## antipolar Pbca phase of HfO2, lattice-matched to the polar phase's (001) plane under -2% biaxial strain, in its own preferred orientation by energy
DFT (PBEsol) results
remark: not checked against measurements
shortest pseudocubic lattice parameter: 4.917 angstrom
intermediate pseudo-cubic cell parameter: 5.124 angstrom
largest pseudocubic lattice parameter: 5.223 angstrom

## monoclinic P21/c ZrO2 co-doped with Si (6.25%) and Ce (6.25%) on the cation sublattice, fully relaxed Zr28Si2Ce2O64 supercell, one special quasi-random structure
r²SCAN+rVV10 results
remark: not checked against measurements; the monoclinic phase is strongly distorted
shortest pseudocubic lattice parameter: 5.143 angstrom
intermediate pseudo-cubic cell parameter: 5.150 angstrom
largest pseudocubic lattice parameter: 5.389 angstrom